At the r²SCAN level, ThIr3Si2 (P6/mmm) shows a spin polarisation of the current, negative for the minority spin of 0.0 %.